{"compound": "benzotriazole adsorbed on α-cristobalite SiO2(101) with 2.4 OSiMe3 and 2.4 OH per nm²", "system": "coverage 0.61 per nm², intact", "method": "ωB97M-V//r²SCAN+rVV10", "remark": "not checked against measurements; distant slab atoms move, so it may depend on the cell's size; one of several forms of this termination", "electronic adsorption energy ΔE_ads, exothermic negative [eV]": -1.08}
{"compound": "β-Si3N4(10-10) with 4.5 NH2 and 4.5 NH per nm²", "system": "etch step (*N)3Si(NH2) + HF(g) → (*N)3SiF + NH3(g) (HF replacing NH2), 1.32 nm² cell", "method": "HSE06-D3(BJ)//r²SCAN+rVV10 with a ωB97M-V cluster correction", "remark": "r2SCAN+rVV10 missed its lab check on barriers; a higher saddle may lie on the way; the saddle covers only a later part of the step; the saddle covers only part of the step", "energy barrier for the back reaction from the adsorbed product complex [eV]": 1.64}
{"compound": "a shorted capacitor of polar (Pca21) Hf0.5Zr0.5O2 (001) between N-ended TaN(111) electrodes", "system": "8 cation planes thick, ordered alloy, rock-salt TaN strained to fit the film, abrupt single-domain model, polarization counted from cubic fluorite, polarity named as it started, planes counted from the interface that the polarization points away from", "method": "r²SCAN+rVV10", "remark": "not checked against measurements; the film didn't stay uniform, so its phase and any polarization are only the starting ones; an electrode reconstructed", "layer-averaged cation Bader charge (cation layer 7) [e]": 2.67, "layer-averaged cation Bader charge (cation layer 8) [e]": 2.59}
{"compound": "ZrSi2(021) slab with one P atom substituted at the Zr site 4.3 Å below its Si-terminated surface", "system": "axes c < a < b, P relaxes off the site", "method": "rev-vdW-DF2", "remark": "this method missed its lab check on pure metals; reference state: metastable, as a structure with a displaced host atom lies lower", "solute segregation energy (zero at the corresponding site 4.6 Å deep, negative where this site is more stable) [eV]": 0.14}
{"compound": "In-Ga-Zn oxide (amorphous, 5:1:6 metal atomic ratio)", "system": "H atom (of a hydroxyl; nearest O at 0.975 and 2.18 Å; its O has Zn at 1.99 Å (which has 4 O), In at 2.28 Å (6 O), In at 2.38 Å (4 O)) at interstitial H (charge -1; as a hydroxyl; nearest metals Zn at 2.4 Å, In at 2.6 Å, In at 2.8 Å, In at 2.9 Å and In at 3.1 Å)", "method": "r2SCAN", "remark": "such values missed their lab check, which had only other elements; a learned potential made the glass; metals trap two of the electrons, and in HSE06 such forms are almost never as stable as charge +1; includes a lasting rearrangement of the glass", "²H C_Q [MHz]": 0.270, "η_Q": 0.06}
{"compound": "H interstitial near the amorphous HfO2/amorphous In3GaZn2O8 interface", "system": "depth of 6.3 Å in amorphous In3GaZn2O8 from interface 1, 1 O neighbor(s) in charge state +1, 2 In neighbor(s) in charge state -1", "method": "r2SCAN", "remark": "one site in one model; one charge is only metastable; the same calculation in HSE06 missed its lab check", "thermodynamic transition level ε(+1/0) relative to the valence band maximum of amorphous In3GaZn2O8 [eV]": 3.87}
{"compound": "amorphous Ga-Zn oxide (Ga:Zn = 1:5)", "system": "Zn atom (bonded to 4 O; 2.58 Å from the defect) at interstitial H (charge -1; as H on metal; nearest metals Zn at 1.7 Å, Zn at 1.8 Å, Zn at 2.6 Å, Zn at 3.3 Å and Zn at 3.3 Å)", "method": "r2SCAN", "remark": "such values missed their lab check; a learned potential made the glass; usually not the lowest form at this charge", "⁶⁷Zn quadrupolar coupling constant C_Q [MHz]": -17.2, "η_Q": 0.46}
{"compound": "amorphous HfO2 between TiN(001) electrodes with 5.2 more O per nm²", "system": "Ti atom (bonded to 5 N at 2.00 to 2.15 Å and 1 C at 2.15 Å; bonded to the added C; in the electrode's outer plane) at C on O's site (in the electrode's outer plane) in a stack", "method": "LAK ΔSCF on r²SCAN geometries", "remark": "atoms' shifts narrowly missed their lab check; one small model of the interface; the stack has a lower, rebuilt form; includes a wider rearrangement of the stack; atoms move off their sites", "binding energy of the titanium 2p3/2 core level from the Fermi energy, calibrated using one experimental line [eV]": 455.41, "Ti 2p core-level shift (CLS) referenced to the mean binding energy within the electrode in the absence of the defect [eV]": 0.48}
{"compound": "reaction Ru(CH3C(O)CC(CH3)O)(acac)(CO)2* → Ru(acac)(CO)2* + CH3C(O)CC(CH3)O* on Ru/Si-terminated CsCl-type RuSi(110)", "system": "acac: acetylacetonate", "method": "optB88-vdW//rev-vdW-DF2", "remark": "the same calculation in rev-vdW-DF2 missed its lab check", "barrier height from the adsorbed reactant to the transition state [eV]": 0.08}
{"compound": "HfCp(NMe2)3 adsorbed on bare Cu(111)", "system": "coverage 0.67 × 10¹⁴ cm⁻², molecular state", "method": "rev-vdW-DF2", "length of the shortest adsorbate-to-surface N-Cu bond [Å]": 2.24}
{"compound": "gas-phase reaction MoF6 + NH3 → MoF5(NH2) + HF", "method": "PBE0-D3(BJ)", "remark": "not checked against measurements; the barrier from the reactants' complex may be much higher", "one-step activation enthalpy at 298 K relative to the separated reactants [kJ/mol]": 66.0, "ΔS_act at 298 K, 1 bar (one step, reactants at infinite separation) [J/(mol K)]": -144}
{"compound": "CNC(CH2)NC* → CH2CNC* + CN* on Ru(0001) precovered with 3.9 N atoms/nm²", "system": "periodic surface cell of 1.02 square nanometres", "method": "harmonic transition-state theory on RPBE//rev-vdW-DF2", "remark": "the layer rearranges into a higher form than its reference, and a lower one may exist; the search may have missed a lower arrangement of the layer", "log10 of the rate constant of the forward reaction in s⁻¹ at 200 °C": 2.8, "log10 of the rate constant of the forward reaction in s⁻¹ at 300 °C": 4.7, "log10 of the rate constant of the forward reaction in s⁻¹ at 400 °C": 6.1, "log10 of the reverse reaction rate per site in s⁻¹ at unit coverages and 300 °C": 4.1}
{"compound": "gas-phase ligand exchange Si(CH3)3(N(CH3)2) + BH3 → SiH(CH3)3 + BH2N(CH3)2", "method": "transition-state theory with Eckart tunneling on CCSD(T)//ωB97X-D3(BJ)", "remark": "not checked against measurements; overstated, as the saddle lies below the reactants", "log₁₀[k_∞(100 °C)/(cm³ molec⁻¹ s⁻¹)]": -11.6, "log₁₀[k_∞(200 °C)/(cm³ molec⁻¹ s⁻¹)]": -12.2, "log₁₀[k_∞(300 °C)/(cm³ molec⁻¹ s⁻¹)]": -12.6, "log₁₀[k_∞(400 °C)/(cm³ molec⁻¹ s⁻¹)]": -12.9}
{"compound": "gas-phase dissociative ionization e⁻ + SiF3(OPh) → SiF2(OPh) + F⁺ + 2 e⁻", "method": "PBE0-D3(BJ)//ωB97X-D3(BJ)", "remark": "not checked against measurements", "thermochemical threshold E_th(0 K) [eV]": 24.17}
{"compound": "Sc-Ta co-doped m-ZrO2 (P21/c), 12.5 cat% Sc and 12.5 cat% Ta", "system": "zero stress, one Zr24Sc4Ta4O64 special quasirandom structure (SQS)", "method": "r2SCAN", "orientationally averaged static dielectric constant, clamped cell": 20.6, "smallest principal static relative permittivity, strain-clamped": 16.7, "ε_2^S (static, ε_1^S ≤ ε_2^S ≤ ε_3^S, principal values)": 21.5, "largest principal static dielectric constant at fixed strain": 23.5}
{"compound": "the gas-phase dissociative electron attachment e⁻ + CH2FCH=CH2 → C2H3⁻ + CH2F", "system": "parent molecule: 3-fluoropropene", "method": "ωB97M-V//ωB97X-D3(BJ)", "remark": "not checked against measurements", "thermochemical threshold E_th(0 K) [eV]": 3.65}